Relaxed structures from a DFT study of these cases:
- an O vacancy with added S near the interface of monoclinic HfO2(001) on amorphous SiO2
- an O vacancy near the interface of monoclinic HfO2(001) on amorphous SiO2

They can include metastable forms and reference structures, such as a clean host or a free molecule. Learned potentials proposed many of the starting structures, and made any amorphous part.

A periodic cell (Hf50O177SSi39), relaxed in r2SCAN:
267
Lattice="11.4649 0 0 0.1224 11.5557 0 0 0 26.6217" pbc="T T T"
O 0.529 4.093 0.045
O 10.511 1.848 0.087
O 2.92 8.653 0.109
O 7.966 8.837 0.08
O 3.47 11.335 0.061
O 1.2 6.745 0.221
O 6.203 4.17 0.262
O 2.813 2.313 0.486
O 9.676 5.343 0.5
O 0.626 9.335 0.52
O 7.492 0.27 0.598
Hf 5.721 11.422 0.634
O 5.485 7.02 0.777
Hf 3.571 6.797 0.989
Hf 10.028 9.043 0.963
Hf 0.808 2.264 1.196
Hf 7.797 4.528 1.212
Hf 4.769 3.211 1.336
Hf 9.159 0.813 1.382
Hf 2.449 10.134 1.541
Hf 0.162 5.606 1.57
O 1.224 0.344 1.749
O 3.653 4.904 1.736
Hf 6.86 8.021 1.657
O 8.351 2.723 1.776
O 5.888 9.762 1.86
O 10.675 7.39 1.991
O 5.52 1.484 2.322
O 7.794 6.207 2.439
O 10.176 10.726 2.391
O 0.961 3.808 2.52
O 3.339 8.4 2.577
O 10.854 1.789 2.716
O 8.655 8.713 2.709
O 6.341 4.07 2.786
O 1.742 6.316 2.79
O 3.901 11.013 2.755
O 3.61 2.898 3.213
O 10.372 5.162 3.217
O 8.188 0.604 3.266
O 1.298 9.786 3.272
O 5.95 7.642 3.491
Hf 0.267 0.053 3.636
Hf 7.198 2.349 3.648
Hf 2.683 4.661 3.671
Hf 9.55 7.022 3.698
Hf 4.889 9.405 3.726
Hf 4.029 1.1 3.997
Hf 10.917 3.397 4.127
Hf 6.377 5.741 4.141
Hf 1.824 7.977 4.118
Hf 8.731 10.351 4.079
O 1.988 0.861 4.367
O 4.376 5.475 4.432
O 6.714 10.089 4.43
O 8.906 3.098 4.469
O 11.279 7.609 4.559
O 5.924 1.376 5.001
O 10.611 10.606 5.039
O 1.364 3.697 5.062
O 8.277 5.991 5.086
O 3.707 8.314 5.151
O 11.202 1.527 5.311
O 6.655 3.85 5.342
O 4.429 10.784 5.324
O 2.123 6.147 5.381
O 9.013 8.454 5.371
O 3.656 2.092 5.886
O 10.555 4.452 5.926
O 1.428 9.014 5.922
O 8.344 11.359 5.908
O 6.025 6.662 6.035
Hf 1.648 1.804 6.251
Hf 8.539 4.126 6.303
Hf 3.99 6.458 6.337
Hf 10.913 8.698 6.342
Hf 6.346 11.025 6.254
Hf 9.966 0.477 6.694
Hf 5.378 2.823 6.665
Hf 0.824 5.152 6.74
Hf 3.16 9.727 6.731
Hf 7.764 7.424 6.768
O 2.159 11.496 6.98
O 9.028 2.295 7.081
O 4.417 4.607 7.058
O 6.798 9.211 7.093
O 11.398 6.959 7.24
O 6.283 1.12 7.614
O 1.704 3.443 7.647
O 10.964 10.35 7.648
O 8.64 5.737 7.719
O 4.079 8.035 7.761
O 0.156 1.37 7.915
O 7.09 3.705 7.938
O 4.859 10.593 7.898
O 2.508 6.014 7.99
O 9.425 8.285 8.077
O 8.911 0.157 8.529
O 4.379 2.536 8.51
O 2.09 9.399 8.532
O 11.21 4.83 8.564
O 6.755 7.143 8.664
Hf 7.984 1.958 8.868
Hf 3.42 4.335 8.891
Hf 5.758 8.904 8.931
Hf 1.132 11.196 8.865
Hf 10.32 6.628 9.091
Hf 4.84 0.67 9.2
Hf 0.175 3.008 9.28
Hf 7.216 5.297 9.354
Hf 2.562 7.622 9.443
Hf 9.478 9.926 9.42
O 2.796 0.413 9.511
O 5.196 5.041 9.745
O 9.679 2.584 9.782
O 7.466 9.632 9.772
O 0.603 7.161 9.992
O 6.691 0.921 10.22
O 2.066 3.346 10.187
O 11.354 10.271 10.229
O 9.041 5.492 10.323
O 4.523 7.859 10.383
O 0.505 1.226 10.531
O 7.392 3.408 10.49
O 5.176 10.339 10.511
O 2.942 5.702 10.571
O 9.8 8.017 10.846
O 4.436 1.683 10.974
O 2.208 8.805 11.139
Hf 2.473 1.52 11.214
O 11.285 4.006 11.165
O 9.055 11.032 11.2
Hf 9.245 3.754 11.546
Hf 4.844 5.992 11.542
O 6.835 6.245 11.505
Hf 7.121 10.578 11.628
Hf 6.205 2.302 11.769
Hf 10.712 0.191 11.862
Hf 1.558 4.702 11.935
Hf 0.249 8.267 11.863
Hf 3.95 9.457 11.895
O 5.097 3.99 12.306
Hf 8.466 7.162 12.47
O 7.51 8.883 12.461
O 9.57 1.912 12.605
O 1.596 6.79 12.567
S 2.383 11.227 12.626
O 2.595 3.033 12.706
O 11.043 9.925 12.73
O 7.253 0.774 12.851
O 4.091 7.684 12.978
O 7.576 3.224 13.063
O 9.406 5.041 13.062
O 5.261 10.716 13.08
O 3.438 5.312 13.208
O 10.59 7.121 13.291
Si 4.016 3.43 13.444
O 4.858 1.868 13.496
Si 8.26 1.856 13.614
O 0.524 4.759 13.605
Si 2.853 6.785 13.594
O 11.198 0.489 13.733
Si 10.665 5.581 13.962
O 1.247 9.094 14.124
Si 4.887 0.34 14.195
Si 0.223 10.552 14.312
O 8.082 6.936 14.417
O 3.958 3.67 15.004
O 3.566 0.243 15.085
O 2.483 7.061 15.126
O 10.393 10.005 15.15
O 8.166 1.753 15.233
O 6.077 0.292 15.28
Si 1.805 8.495 15.537
O 10.518 5.317 15.554
O 1.172 11.15 15.606
Si 8.124 7.121 16.012
O 2.997 9.434 16.109
Si 2.686 11.037 16.092
Si 6.848 1.381 16.181
O 5.908 2.686 16.484
Si 4.483 3.487 16.506
O 6.674 7.606 16.494
O 9.26 8.163 16.497
O 0.526 8.377 16.505
Si 10.528 9.135 16.479
O 8.491 5.811 16.939
O 4.6 5.003 17.039
Si 10.04 5.367 17.112
O 3.308 2.709 17.289
O 2.854 0.094 17.555
O 7.197 0.675 17.592
O 4.401 7.637 17.617
O 6.224 9.818 17.743
O 11.073 6.399 17.832
Si 5.915 8.232 17.758
O 10.478 10.093 17.756
O 2.316 6.033 18.01
Si 3.929 6.123 17.999
O 10.1 4.097 18.158
Si 2.807 1.538 18.275
Si 6.974 10.984 18.596
O 1.286 1.764 18.765
Si 0.911 6.271 18.788
O 6.429 7.709 19.216
Si 10.006 10.483 19.227
O 8.383 10.556 19.285
O 4.585 5.803 19.447
O 3.832 1.564 19.512
O 10.597 0.323 19.595
O 1.056 7.613 19.649
Si 10.658 4.16 19.716
O 0.589 4.992 19.731
O 5.908 11.342 19.757
Si 0.281 1.381 19.983
Si 5.911 6.463 20.099
O 7.137 5.429 20.251
O 10.585 9.362 20.251
O 10.935 2.716 20.353
Si 4.735 0.72 20.541
O 1.745 9.978 20.471
Si 0.607 8.812 20.599
O 9.614 4.874 20.727
O 1.18 0.864 21.242
O 5.673 1.751 21.35
Si 8.174 4.993 21.416
O 3.795 11.429 21.459
O 5.427 6.877 21.594
Si 2.201 11.101 21.566
O 7.647 3.552 22.005
O 5.134 4.221 22.004
O 0.579 8.333 22.146
Si 6.145 2.979 22.262
Si 5 5.714 22.632
O 8.21 6.144 22.589
O 1.789 10.497 23.033
O 3.517 5.866 23.181
Si 0.794 9.258 23.447
O 6.021 2.405 23.785
O 5.998 5.801 23.904
Si 7.396 6.582 23.939
O 10.839 9.793 23.981
O 7.133 8.151 24.216
O 10.153 0.689 24.306
O 11.195 3.004 24.406
O 1.748 4.589 24.387
O 8.325 10.387 24.469
O 3.528 1.431 24.555
Si 3.23 5.151 24.609
O 1.387 8.348 24.631
O 10.779 5.549 24.736
Si 4.824 2.408 24.847
Si 9.847 10.753 24.79
O 4.193 3.882 24.942
Si 0.339 4.356 25.053
Si 11.096 1.619 25.183
O 8.208 6.03 25.236
Si 7.304 9.396 25.256
O 1.139 1.098 25.648
Si 9.73 6.249 25.742
O 5.981 10.2 25.682
O 3.454 6.183 25.771
Si 2.772 1.105 25.952
O 10.177 7.758 25.989
Si 1.419 8.224 26.223
O 5.259 1.824 26.317
O 10.001 10.78 26.412

A periodic cell (Hf50O177SSi39, charge +3, net moment 1 μB), relaxed in r2SCAN:
267
Lattice="11.4649 0 0 0.1224 11.5557 0 0 0 26.6217" pbc="T T T"
O 0.54 4.055 0.038
O 10.49 1.813 0.091
O 2.892 8.617 0.093
O 7.941 8.823 0.11
O 3.444 11.293 0.095
O 1.182 6.715 0.199
O 6.128 4.133 0.293
O 2.789 2.263 0.517
O 9.653 5.27 0.536
O 0.599 9.287 0.506
O 7.452 0.221 0.632
Hf 5.679 11.372 0.646
O 5.471 6.967 0.767
Hf 3.556 6.749 0.918
Hf 10.003 8.992 0.949
Hf 0.784 2.209 1.193
Hf 7.749 4.471 1.206
Hf 9.13 0.762 1.377
Hf 4.711 3.161 1.361
Hf 2.406 10.069 1.538
Hf 0.138 5.561 1.554
Hf 6.829 7.976 1.656
O 1.187 0.282 1.783
O 8.293 2.664 1.799
O 3.594 4.87 1.756
O 5.835 9.7 1.888
O 10.641 7.335 2.008
O 5.471 1.431 2.375
O 10.135 10.669 2.408
O 0.914 3.749 2.534
O 7.755 6.141 2.453
O 3.287 8.325 2.582
O 10.815 1.728 2.732
O 8.615 8.649 2.723
O 6.294 4.009 2.81
O 1.661 6.252 2.837
O 3.845 10.938 2.797
O 3.533 2.818 3.243
O 10.335 5.092 3.236
O 8.149 0.534 3.291
O 1.247 9.701 3.296
O 5.902 7.556 3.507
Hf 7.132 2.262 3.644
Hf 0.328 11.521 3.628
Hf 2.615 4.587 3.669
Hf 9.497 6.939 3.677
Hf 4.83 9.312 3.731
Hf 3.971 1.021 4.011
Hf 10.856 3.323 4.119
Hf 6.322 5.66 4.132
Hf 1.774 7.899 4.12
Hf 8.67 10.276 4.073
O 1.933 0.745 4.427
O 8.848 3.019 4.495
O 4.32 5.372 4.471
O 6.653 10.013 4.455
O 11.227 7.529 4.582
O 5.861 1.268 5.048
O 1.3 3.584 5.107
O 8.213 5.891 5.108
O 10.55 10.501 5.064
O 3.65 8.196 5.184
O 11.138 1.431 5.334
O 6.578 3.735 5.374
O 2.055 6.026 5.427
O 8.938 8.346 5.381
O 4.356 10.662 5.373
O 3.59 1.988 5.932
O 8.282 11.259 5.944
O 10.491 4.351 5.97
O 1.377 8.906 5.994
O 5.965 6.533 6.075
Hf 1.589 1.684 6.257
Hf 8.467 4.036 6.297
Hf 3.944 6.316 6.333
Hf 10.85 8.584 6.319
Hf 6.281 10.93 6.267
Hf 9.907 0.392 6.677
Hf 5.323 2.694 6.686
Hf 0.76 5.014 6.743
Hf 7.705 7.312 6.755
Hf 3.124 9.604 6.757
O 8.969 2.219 7.126
O 4.328 4.468 7.135
O 6.684 9.073 7.098
O 2.119 11.374 7.076
O 11.318 6.812 7.257
O 6.216 1.007 7.684
O 1.639 3.322 7.727
O 10.894 10.246 7.669
O 8.571 5.636 7.763
O 4.01 7.896 7.809
O 4.772 10.485 7.948
O 0.095 1.255 7.954
O 6.998 3.606 7.974
O 2.438 5.892 8.042
O 9.363 8.167 8.043
O 8.86 0.09 8.525
O 4.282 2.365 8.573
O 11.183 4.696 8.675
O 6.67 7.022 8.737
O 2.066 9.245 8.696
Hf 7.906 1.859 8.854
Hf 3.305 4.106 8.918
Hf 5.69 8.789 8.92
Hf 1.072 11.055 8.871
Hf 10.243 6.484 9.04
Hf 4.702 0.527 9.284
Hf 0.122 2.832 9.345
Hf 9.409 9.832 9.288
Hf 7.075 5.167 9.385
Hf 2.503 7.389 9.389
O 7.424 9.642 9.637
O 2.702 0.214 9.691
O 9.61 2.419 9.88
O 5.041 4.834 9.851
O 0.496 7.239 10.003
O 6.587 0.818 10.291
O 2.027 3.009 10.327
O 8.936 5.359 10.348
O 11.247 10.066 10.268
O 0.456 0.937 10.537
O 7.302 3.268 10.519
O 4.367 7.653 10.5
O 5.19 10.203 10.51
O 2.717 5.491 10.616
O 9.486 7.95 10.81
O 9.012 10.966 11.116
O 4.324 1.512 11.151
O 11.231 3.743 11.288
Hf 2.323 1.182 11.476
Hf 7.136 10.63 11.467
Hf 9.184 3.669 11.559
Hf 4.644 5.768 11.641
O 6.653 5.961 11.552
Hf 6.137 2.232 11.819
Hf 11.281 8.344 11.786
Hf 10.613 0.07 11.878
S 2.339 9.508 11.933
Hf 1.553 4.411 11.989
O 6.834 8.644 12.078
Hf 4.753 9.111 12.177
O 3.188 10.853 12.206
Hf 8.204 7.04 12.335
O 4.916 3.811 12.543
O 1.61 7.478 12.492
O 10.827 9.94 12.808
O 7.272 0.761 12.863
O 9.686 1.706 12.871
O 2.507 2.788 12.902
O 7.634 3.146 13.044
O 9.289 5.11 12.987
O 0.855 0.582 13.085
O 3.031 5.403 13.177
O 10.373 7.247 13.246
O 4.233 7.446 13.194
O 5.666 10.614 13.195
O 0.466 5.146 13.432
Si 3.953 3.02 13.629
Si 2.697 6.941 13.599
O 4.763 1.565 13.692
Si 8.275 1.793 13.698
Si 10.513 5.724 13.889
O 7.935 7.154 14.268
O 1.58 9.895 14.323
Si 5.111 0.079 14.383
Si 0.882 11.377 14.527
O 3.839 3.575 15.082
O 2.259 7.456 15.067
O 3.995 10.934 15.097
O 10.843 11.184 15.119
O 8.208 1.783 15.311
O 8.948 9.263 15.448
O 6.198 0.318 15.504
O 10.386 5.374 15.455
Si 1.57 8.843 15.585
O 1.661 0.522 15.681
Si 8.211 7.82 15.722
O 11.476 8.736 15.949
Si 10.323 9.897 16.01
Si 6.919 1.504 16.33
Si 2.966 11.151 16.34
O 5.995 2.841 16.418
O 6.781 7.969 16.416
Si 4.592 3.675 16.52
O 4.766 5.257 16.74
O 2.407 9.66 16.719
O 9.087 7.001 16.827
Si 10.268 5.907 17.002
O 0.197 6.595 17.445
O 3.521 0.391 17.546
O 10.134 10.389 17.508
O 3.545 3.04 17.551
O 4.591 7.812 17.643
O 7.209 0.912 17.794
Si 6.102 8.414 17.807
Si 4.217 6.249 17.916
O 6.361 10 17.858
O 2.638 6.082 18.078
O 9.994 4.779 18.162
Si 3.112 1.736 18.396
O 1.532 1.677 18.667
Si 1.204 6.443 18.707
Si 7.025 11.165 18.77
Si 10.037 10.649 19.098
O 5 5.738 19.227
O 6.67 7.77 19.192
O 10.742 0.429 19.425
O 8.452 10.772 19.434
O 1.307 7.81 19.537
Si 10.71 4.446 19.631
O 3.988 1.781 19.726
O 0.642 5.266 19.653
Si 0.396 1.515 19.825
O 11.052 2.9 19.883
O 10.728 9.434 19.912
O 5.898 11.395 19.892
Si 6.161 6.492 20.058
O 7.399 5.507 20.314
O 1.796 10.194 20.444
Si 0.719 8.972 20.471
Si 4.803 0.815 20.729
O 9.804 4.891 20.893
O 1.166 1.069 21.201
O 5.854 1.712 21.543
Si 8.342 5.03 21.54
O 5.475 6.849 21.491
O 3.647 0.041 21.589
Si 2.163 11.293 21.596
O 5.241 4.202 21.957
O 0.568 8.492 22.017
O 7.769 3.604 22.122
Si 6.269 3.017 22.371
Si 5.041 5.701 22.549
O 8.316 6.175 22.713
O 1.667 10.645 23.024
O 3.546 5.809 23.09
Si 0.743 9.328 23.391
O 6.081 2.507 23.912
O 5.998 5.804 23.854
Si 7.393 6.568 23.999
O 10.761 9.755 23.96
O 10.14 0.663 24.316
O 1.702 4.675 24.346
O 7.123 8.133 24.262
O 11.245 2.954 24.398
Si 3.219 5.15 24.537
O 8.27 10.4 24.503
O 3.547 1.397 24.581
O 1.354 8.401 24.577
O 10.696 5.467 24.752
Si 9.806 10.735 24.791
Si 4.818 2.413 24.889
O 4.117 3.857 24.951
Si 0.331 4.332 25.043
Si 11.095 1.583 25.186
O 8.125 5.987 25.341
Si 7.275 9.384 25.281
O 1.13 1.054 25.684
O 3.459 6.198 25.694
O 5.935 10.159 25.713
Si 9.678 6.177 25.774
Si 2.769 1.064 25.964
O 10.138 7.687 26.012
Si 1.393 8.197 26.171
O 5.221 1.794 26.366
O 9.973 10.745 26.42

A periodic cell (Hf50O177SSi39, charge +4), relaxed in r2SCAN:
267
Lattice="11.4649 0 0 0.1224 11.5557 0 0 0 26.6217" pbc="T T T"
O 0.542 4.044 0.041
O 10.489 1.802 0.093
O 2.897 8.605 0.106
O 7.938 8.807 0.108
O 3.443 11.282 0.101
O 1.188 6.703 0.206
O 6.127 4.121 0.3
O 2.793 2.252 0.526
O 9.646 5.261 0.53
O 0.601 9.273 0.518
O 7.452 0.2 0.646
Hf 5.679 11.356 0.638
O 5.475 6.942 0.775
Hf 3.558 6.732 0.912
Hf 10.001 8.979 0.946
Hf 0.784 2.195 1.193
Hf 7.749 4.458 1.209
Hf 9.132 0.749 1.378
Hf 4.708 3.149 1.365
Hf 2.404 10.058 1.544
Hf 0.132 5.547 1.551
Hf 6.826 7.966 1.655
O 1.182 0.268 1.79
O 8.286 2.648 1.806
O 3.585 4.856 1.764
O 5.819 9.681 1.887
O 10.634 7.32 2.011
O 5.466 1.419 2.386
O 10.132 10.656 2.416
O 0.909 3.735 2.54
O 7.752 6.127 2.461
O 3.28 8.307 2.594
O 10.809 1.715 2.732
O 8.61 8.638 2.724
O 6.289 3.998 2.815
O 1.646 6.236 2.845
O 3.838 10.925 2.808
O 10.325 5.074 3.236
O 8.15 0.521 3.303
O 3.531 2.805 3.261
O 1.244 9.688 3.309
O 5.902 7.543 3.517
Hf 7.122 2.244 3.64
Hf 0.318 11.504 3.626
Hf 2.605 4.571 3.669
Hf 9.487 6.92 3.671
Hf 4.82 9.292 3.731
Hf 3.962 1.004 4.017
Hf 10.847 3.306 4.116
Hf 6.311 5.646 4.133
Hf 1.762 7.879 4.12
Hf 8.663 10.26 4.073
O 1.924 0.737 4.429
O 8.838 3.011 4.497
O 4.31 5.363 4.477
O 6.644 10.005 4.454
O 11.214 7.514 4.585
O 5.852 1.247 5.058
O 1.288 3.561 5.119
O 8.202 5.873 5.122
O 10.543 10.476 5.076
O 3.639 8.172 5.196
O 11.119 1.407 5.332
O 6.563 3.714 5.377
O 2.04 6.003 5.429
O 8.919 8.327 5.384
O 4.342 10.636 5.381
O 3.583 1.949 5.968
O 10.479 4.334 5.978
O 1.366 8.869 6.011
O 8.274 11.231 5.961
O 5.954 6.51 6.092
Hf 1.573 1.659 6.252
Hf 8.457 4.019 6.288
Hf 3.93 6.3 6.331
Hf 10.834 8.57 6.313
Hf 6.271 10.921 6.256
Hf 9.9 0.369 6.681
Hf 5.319 2.677 6.69
Hf 0.747 5 6.742
Hf 7.694 7.295 6.753
Hf 3.107 9.58 6.756
O 8.948 2.193 7.118
O 4.302 4.44 7.132
O 6.666 9.057 7.101
O 2.076 11.33 7.06
O 11.294 6.795 7.262
O 6.208 0.987 7.69
O 1.626 3.304 7.741
O 10.877 10.221 7.687
O 8.559 5.621 7.789
O 4.003 7.877 7.831
O 0.081 1.238 7.944
O 6.989 3.599 7.972
O 2.423 5.883 8.036
O 9.335 8.153 8.047
O 4.756 10.475 7.955
O 8.864 0.08 8.559
O 4.322 2.366 8.629
O 11.166 4.679 8.689
O 2.067 9.226 8.734
Hf 7.889 1.845 8.837
O 6.648 7.016 8.758
Hf 3.279 4.076 8.896
Hf 5.668 8.783 8.894
Hf 1.061 11.022 8.866
Hf 10.231 6.468 9.035
Hf 4.685 0.501 9.283
Hf 0.1 2.803 9.333
Hf 9.388 9.802 9.297
Hf 7.067 5.156 9.379
Hf 2.481 7.36 9.403
O 2.685 0.286 9.608
O 7.383 9.664 9.641
O 5.035 4.814 9.835
O 9.581 2.443 9.861
O 0.498 7.202 9.999
O 6.576 0.809 10.295
O 2.015 2.933 10.34
O 11.233 10.022 10.277
O 8.906 5.383 10.41
O 0.396 0.918 10.511
O 7.278 3.259 10.524
O 2.695 5.416 10.586
O 4.311 7.624 10.565
O 5.117 10.15 10.572
O 9.516 7.947 10.796
O 4.303 1.349 11.233
O 9.003 10.906 11.171
O 11.216 3.708 11.295
Hf 2.28 1.12 11.438
Hf 7.107 10.655 11.457
Hf 9.177 3.633 11.56
Hf 4.637 5.672 11.622
O 6.625 5.982 11.565
Hf 11.38 8.356 11.745
O 2.065 10.416 11.66
Hf 6.115 2.213 11.815
Hf 10.617 0.024 11.87
Hf 1.552 4.338 11.971
O 6.922 8.639 12.095
Hf 4.953 8.859 12.173
Hf 8.303 6.959 12.279
O 1.791 7.71 12.39
O 4.879 3.759 12.531
O 9.638 1.679 12.836
O 10.967 9.934 12.838
O 7.225 0.736 12.885
O 2.505 2.731 12.906
O 7.603 3.128 13.038
O 9.315 5.083 13.006
S 2.849 10.418 12.987
O 2.993 5.419 13.105
O 0.726 0.782 13.165
O 10.444 7.227 13.175
O 5.569 10.581 13.165
O 4.316 7.354 13.264
O 0.509 5.167 13.399
Si 2.715 6.973 13.498
Si 3.937 2.968 13.643
Si 8.25 1.778 13.69
O 4.795 1.555 13.751
Si 10.558 5.726 13.87
O 8.01 7.176 14.216
O 1.663 10.074 14.21
Si 5.154 0.058 14.388
Si 0.681 0.067 14.593
O 2.29 7.517 14.975
O 3.814 3.584 15.071
O 4.027 10.956 15.165
O 10.825 11.259 15.178
O 8.214 1.775 15.303
O 10.453 5.412 15.442
O 8.947 9.306 15.43
O 6.259 0.251 15.496
Si 1.612 8.853 15.533
O 1.688 0.593 15.727
Si 8.227 7.838 15.676
O 11.508 8.806 15.717
Si 10.321 9.909 15.997
Si 6.928 1.479 16.322
O 5.972 2.795 16.377
O 6.795 7.982 16.365
Si 2.986 11.203 16.392
Si 4.592 3.666 16.502
O 4.784 5.245 16.72
O 2.372 9.707 16.662
O 9.115 7.04 16.784
Si 10.297 5.952 16.984
O 0.2 6.695 17.438
O 3.553 3.037 17.546
O 10.247 10.277 17.529
O 3.534 0.392 17.612
O 4.605 7.808 17.592
O 7.219 0.902 17.788
Si 6.12 8.4 17.774
O 6.369 9.988 17.85
Si 4.223 6.248 17.884
O 2.635 6.109 18.017
O 10.025 4.813 18.128
Si 3.135 1.767 18.442
O 1.554 1.695 18.685
Si 1.22 6.475 18.69
Si 7.037 11.151 18.764
Si 10.075 10.626 19.108
O 4.982 5.739 19.206
O 6.679 7.737 19.151
O 10.761 0.429 19.385
O 8.481 10.749 19.387
O 1.345 7.825 19.541
Si 10.723 4.462 19.606
O 0.659 5.279 19.61
Si 0.398 1.523 19.827
O 4.03 1.818 19.752
O 11.053 2.91 19.855
O 5.913 11.397 19.884
Si 6.16 6.473 20.037
O 10.752 9.438 19.964
O 7.393 5.482 20.29
Si 0.754 8.972 20.496
O 1.819 10.203 20.451
Si 4.833 0.82 20.744
O 9.809 4.908 20.859
O 1.159 1.071 21.203
Si 8.349 5.03 21.52
O 5.475 6.831 21.468
O 3.657 0.059 21.587
O 5.9 1.693 21.558
Si 2.174 11.304 21.606
O 5.257 4.183 21.948
O 0.614 8.481 22.034
O 7.791 3.606 22.12
Si 6.295 3.012 22.38
Si 5.048 5.684 22.535
O 8.32 6.185 22.682
O 1.679 10.653 23.031
O 3.555 5.787 23.082
Si 0.764 9.329 23.405
O 6.01 5.797 23.835
O 6.096 2.506 23.921
Si 7.403 6.566 23.978
O 10.775 9.748 23.961
O 7.125 8.128 24.25
O 10.146 0.652 24.317
O 1.713 4.656 24.349
O 11.245 2.947 24.399
Si 3.229 5.137 24.534
O 8.279 10.389 24.504
O 3.556 1.389 24.587
O 1.371 8.403 24.591
O 10.712 5.463 24.753
Si 9.814 10.724 24.792
Si 4.829 2.405 24.894
O 4.129 3.849 24.958
Si 0.339 4.322 25.043
Si 11.096 1.577 25.187
O 8.137 5.98 25.315
Si 7.279 9.372 25.275
O 1.133 1.053 25.691
O 3.465 6.192 25.687
O 5.939 10.148 25.708
Si 9.682 6.168 25.766
Si 2.774 1.056 25.968
O 10.143 7.677 26.014
Si 1.398 8.187 26.181
O 5.227 1.781 26.372
O 9.976 10.733 26.424
